Simulation summary

| Compound | Symmetry | Method | Formation energy [eV per atom] |
|---|---|---|---|
| Hf-Ti-Rh compound Hf₃TiRh₂ | P4/mmm, no. 123 | rev-vdW-DF2 | -0.59 |